{"compound": "Ruddlesden–Popper Sr₃V₂O₇", "method": "r2SCAN+U", "shear elastic modulus [GPa]": 77, "Young's modulus E [GPa]": 197}
{"compound": "H₆SiC₃ONF₅", "space_group": "Pnma", "method": "diffusion Monte Carlo on cohesion (with LDA's fixed nodes)", "E_coh (DMC) [eV per atom]": 4.23}
{"compound": "PbCuF₆", "space_group": "P1̄", "method": "DFT (r2SCAN)", "formation energy [eV per atom]": -2.0}
{"compound": "HfRh₆Si₃P", "space_group": "P6̄m2", "method": "derived from VASP (r2SCAN) and from the RPA on formation and cohesion (on r2SCAN's orbitals)", "RPA–DFT formation energy discrepancy [eV per atom]": 0.089}
{"compound": "NiRh", "space_group": "P4/mmm", "method": "DFT (r2SCAN)", "formation energy [eV per atom]": 0.0}
{"compound": "Ba₂Sr(CO₃)₃(101̄3)", "space_group": "P6₃mc", "method": "DFT (r2SCAN)", "remark": "perhaps lowered by a distortion", "specific surface energy [J/m²]": 0.6}
{"compound": "Mn₄Co₃", "space_group": "R3̄", "method": "DFT (r2SCAN)", "formation energy [eV per atom]": -0.2}
{"compound": "TlScS₂(0001)", "space_group": "P6₃/mmc", "method": "DFT (r2SCAN)", "remark": "may be polar", "specific surface energy [J/m²]": 0.8}
{"compound": "MgIn₂GeN₄", "space_group": "I4̄", "method": "DFT (r2SCAN)", "bulk modulus B [GPa]": 151}
{"compound": "Cs3NbCl8", "space_group": "P63mc", "method": "hybrid DFT (HSE06)", "calculated minimum direct energy gap [eV]": 1.91}
{"compound": "Nb₅Te", "space_group": "Cmmm", "method": "derived from our DFT code (r2SCAN) and from the RPA on the volume (on r2SCAN's orbitals)", "RPA-induced shrinkage [%]": 0.9}
{"compound": "sodium indate", "space_group": "R3̄m", "method": "r2SCAN+rVV10", "bulk modulus B [GPa]": 109}